DFT results

With GGA-PBEsol, we obtain for Na$_2$SnI$_3$Cl (space group Amm2, #38) a bulk elastic modulus of 13 GPa.

With r2SCAN meta-GGA, we obtain for the (100) MnCoGa surface (space group I4mm, #107) (4.4 Å thin film) a surface energy of 2.0 J/m².

Calculations on the (11-20) surface of ZnHfN2 (space group R-3m) (5.0 Å film) with HSE06 hybrid DFT yield a valence band maximum below the vacuum level of 4.5 eV.

With mBJ, we obtain for Sb at the Ga position in chalcopyrite AGS (sublattice concentration 1/8) a calculated largest eigenvalue gap in the neighborhood of the Fermi level of 1.908 eV and a calculated HOMO-LUMO energy gap ΔE$_{HL}$ of 1.908 eV. Measurements on undoped AgGaS2 (chalcopyrite, I-42d) find a band gap of 2.7 eV (298 K).

With DFT-LDA, we obtain for the (100) surface of Pd5Se (space group C2/m) (15.4 Å film) (remark: doubtful: it includes the strain energy of another functional's geometry) a surface energy of 1.8 J/m².

Calculations on BaTlSb (space group P6$_3$mc, #186) with GGA-PBEsol yield an average electron effective mass of 0.26 m_0.

Calculations on the (110) Mn$_2$Fe$_3$Pt$_2$Ni$_3$ surface (space group P4mm, #99) (7.3 Å thin film) with HSEsol (remark: not the ground state; doubtful: it includes the strain energy of another functional's geometry) yield a surface energy of 2.0 J/m².

With r2SCAN meta-GGA, we obtain for the (010) Y$_7$Pd$_2$S$_2$ surface (space group Imm2, #44) (14.9 Å thin film) a surface energy of 1.4 J/m².